Calculated properties

Crystal  Space group  Case  Method  Result
rhombohedral ordered Mg₀.₂Hg₀.₈S  R3m  -  MACE-MPA-0 (machine-learned potential)  bulk modulus 49 GPa
LiHfZr2  Pmm2  +0.75% uniaxial strain along [001]  PBEsol  volume 21.0 Å³ per atom
monoclinic LiMnOF₂  C2/c  -  r²SCAN  largest spin moment on one atom 3.840 μB
monoclinic HfZrCN  P2₁/m  +2.25% shear deformation between [100] and [010]  PBEsol  mean distance to the nearest neighbour 2.266 Å; shortest distance from N to its first shell of neighbours 2.257 Å; longest distance from N to its first shell of neighbours 2.340 Å